Computed values

TaF5 adsorbed on bare NiAl(110) (coverage 1.08 per nm², intact) was studied in r2SCAN+rVV10, where its shortest bond from adsorbate Ta to surface Ni equals 2.48 angstrom, its shortest bond from adsorbate F to surface Al equals 1.80 angstrom and its maximum change in Ta–F bond length upon adsorption equals 0.308 angstrom.